compound, case, functional, remark, ΔE_overall per atom removed [eV]
F-terminated m-ZrO2(-111) (18.0 F nm⁻²), "reaction Zr* + 4 F* + 4 C2H6(g) → Zr vacancy + Zr(C2H5)4(g) + 4 HF(g) at a top Zr atom (originally bonded to 6 F; already out on the surface, 6.4 Å from its lattice site), with surface reconstruction, 1.33 nm² surface cell", rev-vdW-DF2//r2SCAN+rVV10, "r2SCAN+rVV10 missed its lab check on which materials etch; the surface has many rebuilt forms, and lower ones may exist; the surface is metastable, as it has a lower form", 12.10